## ordered NbAs₁.₅P₀.₅ (010) surface (#8), 8.3 Å thick film
PET-OMAD-S (machine-learned potential) results
surface energy γ: 1.71 J m⁻²

## ordered NiGe₀.₅Si₀.₅ (010) surface (#11), 8.4 Å thick film
PBEsol results
surface energy γ: 1.90 J m⁻²

## InTe-II (001) surface, 12.6 Å thick film
PBE results
surface energy γ: 0.15 J m⁻²

## ordered CoGe₀.₅Si₀.₅ (100) surface (#4), 8.9 Å thick film
PBE results
remark: doubtful: it includes the strain energy of another functional's geometry
surface energy γ: 1.38 J m⁻²